First-principles data

crystal & symmetry & case & method & result \\
\hline
Ge1 N1 Zr3 & Cmcm, No. 63 & partner: Mg(0001), face: (0 2 3) & DFT-r2SCAN & work of adhesion at the interface with Mg(0001) calculated with the r2SCAN functional 1.60 J/m^2 \\
Ga1 Pu1 Sb2 & C2221, No. 20 & - & DFT-r2SCAN & work of adhesion at the interface with Mg(0001) calculated with the r2SCAN functional 1.49 J/m^2; r2SCAN wetting ratio with Mg(0001) 1.223 \\
S1 Zr2 & P63/mmc, No. 194 & - & DFT-r2SCAN & work of adhesion at the interface with Mg(0001) calculated with the r2SCAN functional 0.92 J/m^2; γ_int with Mg(0001) (r2SCAN) 1.18 J/m^2; r2SCAN wetting ratio with Mg(0001) 0.75 \\
Pd2 Pr1 Si2 & I4/mmm, No. 139 & - & DFT-r2SCAN & work of adhesion at the interface with Mg(0001) calculated with the r2SCAN functional 1.81 J/m^2; γ_int with Mg(0001) (r2SCAN) 0.15 J/m^2; r2SCAN wetting ratio with Mg(0001) 1.483 \\
Al5 Cu1 Zr2 & Pbam, No. 55 & - & DFT-r2SCAN & work of adhesion at the interface with Mg(0001) calculated with the r2SCAN functional 1.87 J/m^2 \\
Mg1 Sn2 Y1 & I-42m, No. 121 & - & DFT-r2SCAN & work of adhesion at the interface with Mg(0001) calculated with the r2SCAN functional 1.05 J/m^2; r2SCAN wetting ratio with Mg(0001) 0.86 \\
La3 Mg1 N1 & Pm-3m, No. 221 & - & DFT-r2SCAN & work of adhesion at the interface with Mg(0001) calculated with the r2SCAN functional 1.21 J/m^2 \\
La8RhGe5 & I-4 & - & DFT-r2SCAN & work of adhesion at the interface with Mg(0001) calculated with the r2SCAN functional 1.31 J/m^2 \\